First-principles data

| compound | system | method | remark | binding energy to the wall (positive if they attract) [eV] | size of its energy difference between the two domains [eV] |
|---|---|---|---|---|---|
| Zr_Ga at the 180° (101̄0) domain wall in wurtzite GaN | zigzag-type IDB*, defect charge state +1, defect coverage of one per 99 Å² of wall | PBEsol on r2SCAN+rVV10 geometries | not checked against measurements; uncorrected for its images' field, which can attract the wall | 0.079 | 0.000 |
| Hf(Zr) substitutional point defect at the 180° domain wall with (010) wall plane in FE orthorhombic Pca2_1 Hf₀.₅Zr₀.₅O₂ | opposite sign of tetragonal distortion in the two domains, no polar-layer offset, local Pbca structure, cations layered along [001], defect of charge 0 at fractional coordinates (0.5, 0, 0.5) of the paraelectric parent, wall area 53 Å² per defect | LDA on r2SCAN+rVV10 geometries | not checked against measurements | 0.005 | 0.000 |
| Mg_Al at the 180° (101̄0) domain wall in wurtzite AlN | zigzag-type IDB*, defect charge state -1, defect coverage of one per 185 Å² of wall | r2SCAN on r2SCAN+rVV10 geometries | not checked against measurements; uncorrected for its images' field, which can attract the wall | 0.079 | 0.000 |
| N_O at the 180° (100) domain wall in tetragonal BaTiO₃ | pseudomorphic to SrTiO₃, q = -1, defect coordinates (0.5, 0.5, 0) referred to the non-polar parent structure, defect coverage of one per 65 Å² of wall | r2SCAN on r2SCAN+rVV10 geometries | not checked against measurements; uncorrected for its images' field, which can attract the wall | 0.008 | 0.000 |